Calculated properties

compound; case; functional; h_H above the clean-surface top atomic plane [Å]; H–Ti nearest-neighbour distance [Å]; H–Al nearest-neighbour distance [Å]; H Bader charge [e]
H penetration TS at Al3Ti(110) (Al-terminated); between the most favorable site in the first 2.15 Å below the surface and the most favorable one 2.15–4.3 Å down, 1.4 H atoms/nm²; rev-vdW-DF2; -2.40; 1.80; 1.83; -0.93